Relaxed structures from a DFT study of interstitial O near the interface of ZrO2/SiO2 on Si(001)

They can include metastable forms and reference structures, such as a clean host or a free molecule. Learned potentials proposed many of the starting structures, and made any amorphous part.

A periodic cell (H4O131Si122Zr33, charge -2), relaxed in r2SCAN:
290
Lattice="10.8885 0 0 0 10.8885 0 1.0815 -0.3679 38.1182" pbc="T T T"
O 2.847 2.702 0.232
O 8.335 8.157 0.213
Si 4.03 3.825 0.318
Si 9.507 9.283 0.284
Si 1.579 1.697 0.428
Si 2.019 7.022 0.357
Si 7.205 6.997 0.365
Si 4.103 9.394 0.431
Si 7.532 1.816 0.64
Si 9.2 3.583 0.639
Si 2.825 0.041 1.645
Si 0.257 8.12 1.554
Si 8.509 0.016 1.749
Si 5.675 2.777 1.704
Si 8.281 5.411 1.748
Si 3.035 5.451 1.734
Si 5.654 8.18 1.71
Si 0.109 2.75 1.879
Si 4.272 1.363 3.008
Si 9.77 6.782 2.991
Si 1.536 9.507 3.019
Si 7.04 9.555 3.046
Si 1.569 4.146 3.088
Si 4.359 6.803 3.123
Si 9.794 1.292 3.231
Si 6.937 4.126 3.165
Si 5.635 0.005 4.399
Si 2.931 2.729 4.403
Si 0.204 5.476 4.445
Si 2.926 8.175 4.402
Si 8.406 8.155 4.38
Si 8.351 2.713 4.457
Si 0.265 10.821 4.518
Si 5.649 5.47 4.55
Si 1.612 1.358 5.816
Si 6.983 1.355 5.795
Si 4.258 4.075 5.821
Si 9.737 4.082 5.801
Si 1.567 6.829 5.791
Si 7.063 6.83 5.828
Si 4.291 9.527 5.788
Si 9.735 9.484 5.815
Si 8.362 -0.014 7.135
Si 2.956 0.003 7.187
Si 0.215 2.713 7.16
Si 5.638 2.717 7.161
Si 8.393 5.439 7.19
Si 2.907 5.457 7.155
Si 0.208 8.143 7.183
Si 5.666 8.178 7.167
Si 9.717 1.345 8.505
Si 1.563 4.099 8.522
Si 7.001 4.067 8.526
Si 4.293 6.793 8.518
Si 1.571 9.512 8.526
Si 7.03 9.535 8.535
Si 4.316 1.367 8.554
Si 9.747 6.793 8.566
Si 5.694 0.011 9.902
Si 11.056 -0.039 9.862
Si 8.348 2.69 9.885
Si 2.953 2.767 9.874
Si 5.645 5.427 9.893
Si 11.096 5.424 9.919
Si 2.949 8.162 9.887
Si 8.368 8.159 9.913
Si 1.557 1.363 11.115
Si 9.682 4.062 11.237
Si 4.351 9.52 11.231
Si 7.026 1.343 11.325
Si 4.317 4.088 11.313
Si 1.585 6.801 11.253
Si 6.988 6.792 11.261
Si 9.707 9.518 11.305
Si 2.963 0.065 12.442
Si 11.056 2.635 12.485
Si 8.331 5.43 12.624
Si 2.961 5.497 12.648
Si 11.108 8.149 12.619
Si 8.329 -0.057 12.736
Si 5.678 2.711 12.704
Si 5.677 8.163 12.666
Si 1.529 4.021 13.761
Si 1.666 9.584 13.789
Si 4.276 1.291 13.972
Si 9.776 1.301 13.983
Si 9.73 6.787 13.971
Si 7.009 4.091 14.097
Si 4.252 6.904 14.088
Si 7.001 9.459 14.192
Si 2.625 2.497 15.12
Si 10.932 5.157 15.126
Si 0.553 0.155 15.213
Si 8.718 2.926 15.276
Si 3.277 8.758 15.271
Si 5.096 10.382 15.282
Si 5.838 5.748 15.366
Si 8.243 7.825 15.501
O 1.563 1.366 15.636
O 9.84 4.054 15.718
O 7.057 6.747 15.798
H 0.84 5.795 16.194
O 3.054 3.294 16.461
O 8.188 2.144 16.606
O 11.203 10.227 16.611
H 5.376 -0.07 16.679
O 2.494 8.647 16.732
O 5.076 5.418 16.76
O 8.926 8.093 16.966
Si 1.291 9.353 17.602
O 6.474 3.569 17.854
Si 2.578 3.362 18.017
O 10.025 5.907 17.999
Si 7.84 2.724 18.096
O 1.056 3.971 18.09
Si 5.306 4.649 18.168
Si 9.784 7.496 18.234
O 11.232 8.222 18.252
O 9.217 3.483 18.539
O 2.648 1.885 18.634
O 3.822 4.195 18.671
Si 10.498 4.501 18.693
O 1.971 10.259 18.743
O 7.375 1.583 19.109
O 5.954 5.569 19.315
Si 2.066 0.745 19.623
O 8.987 7.756 19.632
O 11.446 1.237 19.975
O 6.602 10.128 20.068
O 10.754 4.77 20.244
Si 7.488 0.58 20.382
O 9.094 0.291 20.464
O 2.949 0.567 20.945
Si 6.394 5.222 20.851
Si 10.354 1.033 21.135
O 7.84 4.558 21.083
Si 9.203 8.032 21.236
Zr 5.94 8.844 21.432
O 5.284 4.186 21.459
O 6.389 6.702 21.517
O 10.412 8.978 21.518
O 3.234 5.763 21.679
O 4.073 8.228 21.698
O 7.071 1.187 21.8
O 10.012 2.434 21.93
Zr 9.74 4.489 21.889
O 9.337 6.623 22.076
O 7.889 8.626 22.072
O 2.874 3.147 22.209
Si 3.892 4.389 22.232
O 1.519 7.68 22.188
O 10.962 0.274 22.428
Si 3.007 7.21 22.365
O 5.29 10.315 22.731
Zr 3.207 1.048 22.898
O 11.312 4.826 23.205
Zr 0.664 9.213 23.169
Zr 7.608 6.693 23.374
O 2.554 9.947 23.387
Zr 6.542 0.842 23.737
O 4.902 1.984 23.68
O 1.588 1.807 23.8
O 6.465 5.082 23.819
O 3.842 4.661 23.869
O 8.86 4.866 23.954
O 3.352 7.27 24.036
O 5.877 7.702 24.017
Zr 10.413 1.531 24.084
O 8.397 1.981 24.096
Zr 1.884 3.819 24.23
Zr 4.393 9.259 24.318
O 11.437 7.791 24.722
O 10.622 10.586 24.834
Zr 10.396 5.968 24.871
O 8.743 7.436 24.863
Zr 5.03 5.987 25.017
Zr 7.476 3.626 25.051
O 6.185 10.12 25.13
O 3.705 0.343 25.214
O 10.982 3.126 25.324
O 1.37 5.458 25.583
O 6.536 1.721 25.66
O 5.581 4.071 25.907
O 2.721 3.024 25.959
Zr 4.587 2.218 26.128
Zr 2.095 7.32 26.084
O 3.694 8.726 26.174
O 6.704 6.225 26.357
O 3.721 6.039 26.549
O 8.555 9.702 26.648
O 9.746 5.96 26.749
O 8.032 3.705 26.943
Zr 8.26 7.557 26.905
Zr 10.441 10.415 26.91
O 1.455 0.804 26.988
O 1.214 9.111 26.979
O 9.928 1.484 27.086
Zr 2.965 10.427 27.062
Zr 6.67 10.421 27.105
Zr 0.918 2.737 27.233
O 4.754 0.589 27.533
Zr 6.452 4.724 27.876
O 6.569 8.577 27.885
O 5.015 3.168 28.103
O 1.82 6.879 28.146
O 9.92 7.898 28.198
O 7.348 1.039 28.279
O 2.312 3.684 28.414
O 10.379 3.932 28.367
Zr 8.884 2.438 28.541
Zr 3.221 5.474 28.54
O 7.891 6.206 28.702
O 5.155 5.972 28.882
Zr 9.87 5.857 28.961
O 2.751 9.678 29.026
O 10.601 10.344 28.983
Zr 11.665 8.517 29.142
Zr 5.696 1.729 29.445
O 0.851 1.887 29.51
O 7.271 3.43 29.511
Zr 6.21 7.596 29.847
O 5.584 -0.242 29.94
O 3.732 1.495 30.02
O 11.028 6.924 30.292
O 9.219 1.78 30.43
Zr 2.342 2.917 30.37
O 2.86 5.096 30.45
O 7.591 8.78 30.601
Zr 3.816 10.253 30.599
Zr 10.882 0.483 30.764
O 4.599 8.353 30.928
O 9.54 4.649 30.992
O 11.709 9.365 31.05
O 6.787 6.366 31.26
O 5.897 2.406 31.463
Zr 7.934 3.221 31.636
O 1.904 0.934 31.778
O 1.102 3.745 31.849
O 3.595 3.435 32.165
Si 10.619 4.526 32.191
Si 7.702 8.66 32.208
O 2.468 7.266 32.405
Zr 11.129 7.913 32.365
O 9.144 7.999 32.522
O 9.985 0.177 32.558
Zr 2.619 5.264 32.575
Si 4.859 2.614 32.706
O 7.047 4.509 32.694
O 3.273 9.864 32.745
O 7.49 10.164 32.735
O 11.233 5.87 32.83
Si 6.527 6.07 32.892
O 7.923 1.813 33.016
O 4.817 6.008 33.002
O 6.43 7.924 33.044
Si 2.75 0.482 33.099
O 4.235 1.162 33.1
Zr 4.214 7.991 33.128
Si 8.546 0.361 33.253
O 9.885 3.588 33.325
O 5.353 3.295 34.095
O 11.357 8.802 34.153
O 7.422 6.142 34.389
O 1.96 0.743 34.477
O 2.491 5.224 34.571
O 8.504 0.179 34.886
Si 10.041 3.506 34.967
O 3.542 7.615 35.006
O 11.542 2.866 35.344
O 9.732 5.015 35.462
Si 8.573 6.194 35.493
O 9.418 7.579 35.468
Si 1.967 1.888 35.631
O 3.496 2.467 35.634
O 8.827 2.655 35.611
Si 5.114 2.76 35.59
Si 2.546 6.466 35.594
Si 10.908 8.216 35.571
Si 7.889 1.339 35.813
O 6.261 1.585 35.75
O 1.077 7.058 35.969
O 10.93 9.278 36.848
O 5.435 3.768 36.854
O 7.877 6.108 37.001
O 1.861 1.184 37.112
O 2.953 5.858 37.073
O 8.157 0.832 37.327
H 5.818 9.615 37.343
H 10.791 3.613 37.433
O 4.094 7.893 38.1

A periodic cell (H4O131Si122Zr33), relaxed in r2SCAN:
290
Lattice="10.8885 0 0 0 10.8885 0 1.0815 -0.3679 38.1182" pbc="T T T"
O 2.891 2.719 0.158
Si 4.065 3.852 0.282
O 8.394 8.153 0.263
Si 9.539 9.309 0.339
Si 1.635 1.715 0.443
Si 2.062 7.044 0.379
Si 4.16 9.386 0.442
Si 7.561 1.81 0.599
Si 9.242 3.582 0.645
Si 7.303 6.988 0.578
Si 2.882 0.047 1.643
Si 0.313 8.149 1.577
Si 5.718 2.795 1.666
Si 3.076 5.459 1.733
Si 8.529 0.042 1.768
Si 5.688 8.198 1.775
Si 0.156 2.757 1.889
Si 8.389 5.386 1.862
Si 4.324 1.385 2.999
Si 9.857 6.803 3.046
Si 1.59 9.531 3.036
Si 1.612 4.159 3.097
Si 4.389 6.801 3.15
Si 7.081 9.579 3.085
Si 9.832 1.306 3.242
Si 6.972 4.106 3.189
Si 5.674 0.033 4.418
Si 2.977 2.739 4.404
Si 2.965 8.186 4.42
Si 8.454 8.17 4.404
Si 8.391 2.712 4.481
Si 0.274 5.488 4.482
Si 0.304 10.835 4.528
Si 5.689 5.468 4.563
Si 1.651 1.375 5.82
Si 7.024 1.365 5.82
Si 4.295 4.083 5.834
Si 9.776 4.097 5.812
Si 1.62 6.847 5.823
Si 7.1 6.839 5.835
Si 4.33 9.546 5.798
Si 9.78 9.501 5.833
Si 2.99 0.018 7.194
Si 8.402 -0.003 7.152
Si 0.253 2.728 7.166
Si 5.675 2.731 7.174
Si 2.955 5.47 7.174
Si 8.431 5.453 7.199
Si 0.247 8.158 7.2
Si 5.703 8.192 7.172
Si 9.754 1.363 8.515
Si 1.598 4.115 8.528
Si 7.035 4.085 8.535
Si 4.334 6.811 8.531
Si 1.606 9.53 8.537
Si 7.065 9.548 8.542
Si 4.349 1.381 8.56
Si 9.78 6.81 8.574
Si 5.726 0.024 9.905
Si 11.089 -0.022 9.87
Si 8.379 2.707 9.89
Si 2.986 2.783 9.876
Si 5.682 5.445 9.903
Si 11.129 5.44 9.922
Si 2.983 8.179 9.895
Si 8.4 8.176 9.918
Si 1.591 1.381 11.116
Si 9.711 4.085 11.236
Si 4.382 9.538 11.235
Si 7.054 1.359 11.326
Si 4.346 4.103 11.314
Si 1.613 6.818 11.256
Si 7.02 6.816 11.265
Si 9.735 9.536 11.309
Si 2.995 0.086 12.444
Si 11.083 2.654 12.475
Si 2.988 5.51 12.645
Si 8.365 5.459 12.62
Si 11.134 8.168 12.62
Si 8.352 -0.041 12.737
Si 5.702 2.725 12.702
Si 5.703 8.181 12.669
Si 1.548 4.039 13.755
Si 1.691 9.605 13.782
Si 4.301 1.311 13.981
Si 9.802 1.326 13.971
Si 9.754 6.814 13.981
Si 7.034 4.12 14.075
Si 4.273 6.918 14.084
Si 7.017 9.482 14.196
Si 2.636 2.511 15.111
Si 10.958 5.18 15.123
Si 0.573 0.177 15.198
Si 8.745 2.966 15.239
Si 3.293 8.767 15.264
Si 5.11 10.395 15.29
Si 5.861 5.764 15.353
Si 8.25 7.846 15.499
O 1.585 1.378 15.654
O 9.866 4.078 15.73
O 7.072 6.761 15.812
H 0.862 5.806 16.205
O 3.052 3.329 16.453
O 8.182 2.192 16.567
O 11.201 10.23 16.59
H 5.389 -0.063 16.691
O 2.491 8.631 16.723
O 5.103 5.412 16.754
O 8.912 8.116 16.985
Si 1.283 9.347 17.566
O 6.466 3.563 17.927
Si 2.574 3.387 17.998
O 10.014 5.923 18.015
Si 7.85 2.731 18.057
O 1.053 3.988 18.114
Si 5.296 4.656 18.16
Si 9.776 7.514 18.23
O 11.222 8.242 18.267
O 2.645 1.905 18.614
O 9.211 3.488 18.552
O 3.812 4.213 18.676
Si 10.488 4.512 18.68
O 1.967 10.257 18.715
O 7.437 1.526 19.026
O 5.915 5.587 19.333
Si 2.042 0.752 19.554
O 8.983 7.753 19.653
O 11.424 1.243 19.931
O 6.607 10.11 20.024
Si 7.5 0.564 20.309
O 10.715 4.774 20.252
O 9.09 0.248 20.499
O 2.916 0.565 20.897
Si 6.341 5.206 20.851
Si 10.362 1.02 21.106
O 7.792 4.562 21.12
Si 9.162 8.013 21.25
Zr 5.924 8.827 21.355
O 5.256 4.156 21.482
O 6.315 6.672 21.561
O 10.346 8.97 21.601
O 7.039 1.224 21.702
O 3.221 5.751 21.732
O 9.997 2.412 21.922
Zr 9.694 4.474 21.86
O 4.076 8.233 21.952
O 9.292 6.612 22.112
O 7.816 8.603 22.06
O 2.823 3.136 22.197
Si 3.864 4.356 22.247
O 1.486 7.651 22.243
O 11.023 0.284 22.395
Si 2.964 7.168 22.454
O 5.289 10.319 22.634
Zr 3.127 1.019 22.817
O 11.266 4.818 23.203
Zr 11.522 9.215 23.192
Zr 7.544 6.643 23.383
O 2.525 9.949 23.363
Zr 6.544 0.862 23.605
O 4.855 1.968 23.672
O 1.578 1.805 23.82
O 3.824 4.579 23.904
O 6.428 5.019 23.907
Zr 10.393 1.535 24.032
O 8.822 4.875 23.992
O 8.374 2.003 24.072
O 3.295 7.188 24.124
O 5.84 7.628 24.11
Zr 1.818 3.824 24.223
Zr 4.383 9.202 24.217
Zr 10.383 6.016 24.825
O 11.419 7.827 24.775
O 10.586 10.602 24.824
O 8.686 7.462 24.854
O 6.202 10.144 24.954
Zr 7.484 3.625 25.124
Zr 4.985 5.937 25.072
O 3.683 0.309 25.17
O 10.941 3.092 25.326
O 6.55 1.675 25.636
O 1.339 5.462 25.566
Zr 4.497 2.207 25.828
O 2.67 3.025 25.986
O 5.556 4.016 26.03
Zr 2.094 7.302 26.133
O 3.677 8.746 26.134
O 6.657 6.271 26.421
O 3.72 6.009 26.633
O 8.546 9.767 26.614
O 9.724 5.991 26.703
Zr 6.747 -0.231 26.854
Zr 8.247 7.592 26.867
Zr 10.467 10.412 26.904
O 1.425 0.785 26.978
O 7.959 3.749 27.035
O 1.24 9.122 27
Zr 2.984 10.456 27.025
O 9.877 1.466 27.135
Zr 0.885 2.736 27.235
O 4.675 0.872 27.462
O 6.428 8.817 27.676
Zr 6.446 4.904 27.996
O 9.93 7.953 28.12
O 1.834 6.85 28.192
O 7.229 1.123 28.309
O 10.347 3.932 28.336
O 2.202 3.738 28.447
Zr 8.852 2.482 28.546
O 4.847 3.644 28.542
Zr 3.308 5.449 28.636
O 7.957 6.202 28.674
Zr 9.897 5.88 28.89
O 5.164 6.368 28.993
O 2.754 9.665 29.009
O 10.554 10.339 29.011
Zr 11.672 8.515 29.13
Zr 5.546 1.864 29.336
O 11.69 1.865 29.505
O 7.226 3.449 29.544
Zr 5.766 8.303 29.539
O 5.383 10.491 29.813
O 3.655 1.492 30.017
O 10.985 6.964 30.276
Zr 2.258 2.935 30.364
O 9.165 1.858 30.462
O 2.797 5.078 30.526
O 7.404 8.276 30.534
Zr 3.573 10.342 30.675
Zr 10.823 0.48 30.759
O 9.424 4.651 30.919
O 11.763 9.388 31.04
O 4.408 8.458 31.052
O 5.739 2.541 31.402
Zr 7.82 3.223 31.563
O 1.873 0.865 31.793
O 0.905 3.687 31.795
Si 10.445 4.513 32.147
Si 7.691 8.458 32.109
O 3.355 3.333 32.289
O 7.086 4.947 32.32
O 2.27 7.242 32.439
O 9.135 7.904 32.442
Zr 11.133 7.946 32.365
O 9.813 0.073 32.469
O 7.38 9.978 32.54
Zr 2.316 5.178 32.605
O 4.425 5.89 32.595
Si 4.722 2.586 32.684
O 7.737 1.711 32.831
O 11.089 5.839 32.796
O 3.138 9.796 32.838
O 6.543 7.571 32.923
O 4.209 1.068 33.012
Si 8.352 0.259 33.133
Zr 4.015 7.906 33.135
Si 2.694 0.436 33.155
O 9.715 3.612 33.315
Si 6.674 5.994 33.422
O 5.071 5.901 33.923
O 5.394 3.241 34.011
O 11.242 8.789 34.174
O 1.935 0.71 34.521
O 2.409 5.264 34.579
O 7.534 5.856 34.745
O 8.276 0.106 34.76
Si 10.028 3.434 34.952
O 3.369 7.683 35.005
O 11.53 2.814 35.26
O 3.485 2.498 35.531
O 8.789 2.567 35.5
Si 1.97 1.889 35.644
Si 5.107 2.779 35.557
O 9.869 4.917 35.574
Si 2.464 6.482 35.644
O 9.387 7.525 35.552
Si 10.858 8.231 35.63
O 6.217 1.578 35.746
Si 7.831 1.276 35.783
Si 8.742 6.073 35.788
O 11.884 7.049 36.016
O 5.433 3.808 36.789
O 10.899 9.308 36.871
O 1.892 1.221 37.121
O 2.942 5.885 37.082
O 8.031 5.961 37.239
O 8.201 0.794 37.272
H 10.829 3.628 37.44
H 5.893 9.597 37.355
O 4.166 7.88 38.073

A periodic cell (H4O131Si122Zr33), relaxed in r2SCAN:
290
Lattice="10.8885 0 0 0 10.8885 0 1.0815 -0.3679 38.1182" pbc="T T T"
O 2.865 2.728 0.205
O 8.331 8.129 0.235
Si 9.473 9.286 0.311
Si 4.035 3.86 0.393
Si 2.014 7.051 0.4
Si 1.6 1.727 0.461
Si 7.213 6.984 0.518
Si 4.113 9.394 0.456
Si 7.522 1.809 0.621
Si 9.191 3.585 0.648
Si 0.253 8.15 1.576
Si 2.835 0.051 1.658
Si 5.686 2.779 1.72
Si 8.49 0.028 1.764
Si 8.312 5.394 1.828
Si 3.018 5.477 1.78
Si 5.643 8.198 1.776
Si 0.108 2.766 1.893
Si 4.276 1.375 3.027
Si 9.79 6.8 3.032
Si 1.538 9.53 3.039
Si 1.558 4.16 3.119
Si 7.038 9.576 3.087
Si 9.792 1.301 3.24
Si 6.94 4.114 3.205
Si 4.35 6.815 3.171
Si 5.635 0.025 4.43
Si 2.932 2.741 4.42
Si 2.92 8.195 4.43
Si 8.41 8.17 4.407
Si 8.358 2.713 4.486
Si 0.212 5.494 4.483
Si 0.265 10.838 4.533
Si 5.65 5.473 4.575
Si 1.611 1.374 5.831
Si 6.987 1.367 5.822
Si 4.256 4.085 5.842
Si 9.738 4.096 5.822
Si 1.573 6.848 5.822
Si 7.064 6.841 5.845
Si 4.29 9.545 5.81
Si 9.74 9.501 5.834
Si 2.955 0.021 7.203
Si 8.367 -0.001 7.153
Si 0.219 2.73 7.174
Si 5.641 2.732 7.178
Si 2.914 5.474 7.174
Si 8.395 5.453 7.206
Si 0.21 8.161 7.202
Si 5.667 8.192 7.181
Si 9.72 1.363 8.517
Si 1.566 4.117 8.533
Si 7.001 4.085 8.539
Si 4.298 6.81 8.534
Si 1.572 9.53 8.541
Si 7.032 9.55 8.544
Si 4.319 1.382 8.565
Si 9.748 6.811 8.578
Si 5.698 0.026 9.909
Si 11.058 -0.02 9.872
Si 8.349 2.708 9.892
Si 2.958 2.786 9.877
Si 5.65 5.446 9.905
Si 11.101 5.444 9.925
Si 2.953 8.18 9.897
Si 8.371 8.179 9.918
Si 1.565 1.382 11.114
Si 9.685 4.085 11.235
Si 4.357 9.536 11.237
Si 7.029 1.36 11.329
Si 4.319 4.104 11.316
Si 1.587 6.82 11.259
Si 6.992 6.817 11.264
Si 9.707 9.538 11.31
Si 2.971 0.087 12.44
Si 11.061 2.656 12.472
Si 2.965 5.512 12.646
Si 8.342 5.462 12.617
Si 11.11 8.173 12.62
Si 8.329 -0.038 12.739
Si 5.679 2.727 12.702
Si 5.681 8.181 12.672
Si 1.527 4.04 13.752
Si 1.672 9.608 13.78
Si 4.28 1.309 13.977
Si 9.785 1.326 13.968
Si 9.733 6.816 13.977
Si 7.016 4.12 14.071
Si 4.256 6.913 14.085
Si 6.999 9.483 14.198
Si 2.621 2.514 15.106
Si 10.94 5.184 15.117
Si 0.558 0.181 15.198
Si 8.73 2.97 15.231
Si 3.277 8.763 15.254
Si 5.089 10.395 15.288
Si 5.849 5.761 15.355
Si 8.236 7.847 15.5
O 1.566 1.386 15.656
O 9.848 4.084 15.724
O 7.056 6.764 15.81
H 0.845 5.812 16.197
O 3.053 3.338 16.439
O 8.173 2.193 16.557
O 11.189 10.23 16.588
H 5.362 -0.063 16.689
O 2.475 8.621 16.711
O 5.108 5.401 16.761
O 8.903 8.11 16.986
Si 1.275 9.343 17.557
O 6.468 3.548 17.947
Si 2.58 3.386 17.986
O 10.013 5.918 18.014
Si 7.858 2.722 18.055
O 1.058 3.985 18.102
Si 5.303 4.647 18.168
Si 9.773 7.509 18.228
O 11.216 8.239 18.262
O 9.221 3.48 18.543
O 2.658 1.897 18.584
O 3.815 4.207 18.676
Si 10.495 4.506 18.673
O 1.97 10.25 18.699
O 7.468 1.502 19.011
O 5.925 5.581 19.337
Si 2.06 0.747 19.531
O 8.989 7.751 19.654
O 11.45 1.249 19.922
O 6.65 10.089 20.016
O 10.732 4.765 20.243
Si 7.538 0.546 20.297
O 9.127 0.238 20.5
Si 6.372 5.188 20.848
O 2.946 0.554 20.864
Si 10.397 1.015 21.103
O 7.822 4.539 21.103
Si 9.184 8.004 21.251
Zr 5.959 8.801 21.338
O 5.287 4.135 21.475
O 6.354 6.652 21.563
O 10.371 8.957 21.604
O 7.075 1.217 21.685
O 3.255 5.731 21.747
O 10.035 2.405 21.923
Zr 9.72 4.464 21.856
O 4.11 8.212 21.948
O 9.315 6.598 22.102
O 7.844 8.592 22.067
O 2.842 3.124 22.179
Si 3.896 4.33 22.243
O 1.518 7.633 22.242
O 11.076 0.28 22.386
Si 2.997 7.153 22.456
O 5.343 10.286 22.621
Zr 3.139 1.002 22.785
O 11.3 4.817 23.194
Zr 0.667 9.203 23.188
O 2.561 9.93 23.338
Zr 7.579 6.631 23.388
Zr 6.589 0.842 23.583
O 4.88 1.935 23.607
O 1.621 1.801 23.825
O 3.868 4.534 23.909
O 6.462 4.997 23.89
Zr 10.437 1.529 24.033
O 8.86 4.871 23.99
O 8.422 1.987 24.063
O 3.333 7.174 24.124
O 5.876 7.611 24.114
Zr 1.842 3.824 24.218
Zr 4.417 9.188 24.203
Zr 10.429 6.012 24.82
O 8.746 7.461 24.836
O 11.466 7.824 24.776
O 10.638 10.597 24.819
O 6.233 10.13 24.944
O 3.708 0.295 25.14
Zr 7.521 3.613 25.115
Zr 5.026 5.918 25.068
O 10.981 3.097 25.322
O 6.568 1.675 25.583
O 1.388 5.463 25.558
Zr 4.518 2.221 25.723
O 2.701 3.036 25.995
O 5.592 4.002 26.028
Zr 2.138 7.304 26.138
O 3.727 8.754 26.138
O 6.732 6.241 26.384
O 3.77 6.02 26.631
O 8.597 9.787 26.576
O 9.789 5.988 26.703
Zr 8.309 7.595 26.847
Zr 6.777 10.603 26.841
Zr 10.514 10.421 26.904
O 1.471 0.796 26.967
O 8.005 3.745 27.02
O 1.287 9.134 26.989
Zr 3.025 10.471 27.012
O 9.944 1.479 27.129
Zr 0.938 2.749 27.242
O 4.692 0.94 27.398
O 6.554 8.731 27.621
Zr 6.503 4.925 27.991
O 9.979 7.971 28.107
O 7.296 1.112 28.228
O 1.883 6.87 28.197
O 10.389 3.931 28.338
Zr 8.888 2.483 28.521
O 2.234 3.77 28.475
O 4.876 3.729 28.556
Zr 3.371 5.463 28.641
O 8.015 6.213 28.675
Zr 9.954 5.885 28.885
O 5.224 6.389 28.969
O 2.708 9.725 29.022
O 10.594 10.361 29.018
Zr 11.707 8.539 29.132
Zr 5.586 1.88 29.173
O 0.909 1.871 29.525
O 7.264 3.455 29.52
Zr 5.848 8.297 29.507
O 5.343 10.356 29.512
O 3.775 1.516 30.054
O 11.031 6.979 30.277
O 9.258 1.883 30.442
Zr 2.353 2.953 30.383
O 2.946 5.092 30.553
O 7.452 8.317 30.557
Zr 3.655 10.342 30.624
Zr 10.891 0.502 30.769
O 9.518 4.66 30.936
O 6.275 1.439 31.099
O 4.491 8.488 31.057
O 0.914 9.406 31.062
Zr 7.927 3.216 31.55
O 5.764 2.741 31.568
O 1.975 0.922 31.796
O 1.034 3.744 31.807
Si 7.719 8.496 32.138
Si 10.556 4.537 32.157
O 7.105 4.959 32.255
O 3.436 3.413 32.365
O 2.425 7.274 32.433
O 9.175 7.938 32.438
Zr 11.161 7.946 32.357
O 9.873 0.143 32.493
O 7.448 10.036 32.542
Zr 2.47 5.247 32.636
O 11.208 5.87 32.798
O 3.253 9.886 32.85
Si 4.729 2.687 32.914
O 6.533 7.636 32.935
O 7.868 1.823 32.964
Si 8.41 0.317 33.165
Si 2.764 0.506 33.175
O 4.28 1.171 33.187
O 4.775 5.978 33.155
Zr 4.114 7.989 33.159
O 9.813 3.628 33.304
Si 6.426 5.977 33.273
O 5.419 3.417 34.172
O 11.227 8.778 34.164
O 1.951 0.799 34.512
O 2.429 5.254 34.608
O 7.241 5.881 34.687
O 8.272 0.102 34.786
Si 10.018 3.471 34.955
O 3.439 7.648 35.016
O 11.539 2.899 35.307
O 8.832 2.546 35.52
O 9.68 4.95 35.51
O 9.29 7.504 35.457
O 3.499 2.555 35.596
Si 2.46 6.491 35.648
Si 10.777 8.185 35.591
Si 1.97 1.952 35.666
Si 5.12 2.839 35.686
Si 8.521 6.093 35.675
Si 7.839 1.286 35.798
O 6.224 1.628 35.777
O 11.853 7.035 35.958
O 10.817 9.261 36.837
O 5.446 3.845 36.919
O 1.88 1.245 37.125
O 2.892 5.9 37.103
O 7.879 6.024 37.169
O 8.17 0.796 37.293
H 10.762 3.635 37.437
H 5.841 9.602 37.365
O 4.114 7.889 38.096
